With RPBE//r2SCAN+rVV10, we obtain for the etch step (*N)2Si(OH)2 + H2O(g) + H2O(g) → (*N)Si(OH)3 + *NH + H2O(g) (H2O breaking the Si-N back bond, with a second H2O as the proton's relay; once the site has reacted with 1 H2O) on non-crystalline Si3N4 with surface concentrations [NH2] = 4.3 nm⁻² and [NH] = 4.3 nm⁻² (at the Si that starts bonded to O at 1.63, O at 1.66, N at 1.75 and N at 1.79 Å, whose 1.75 Å bond breaks, 1.16 nm² cell) (remark: not checked against measurements; a better way to the gas may need less; its edge-sharing tetrahedra may be unusually reactive; one patch of a glass that a learned potential made; one site of one small amorphous model; the surface is metastable, as it has a lower form) a desorption energy E_des of the volatile product of 0.05 eV.
With HSE06-D3(BJ)//r2SCAN+rVV10, we obtain for the etch step (*O)3SiH + HF(g) + H2O(g) → (*O)2SiHF + *OH + H2O(g) (HF breaking the Si-O back bond, with H2O as the proton's relay) on α-cristobalite SiO2(101) with 4.9 Si-H per nm² (1.63 nm² cell) (remark: not checked against measurements; a better way to the gas may need less) a desorption energy E_des of the volatile product of 0.49 eV.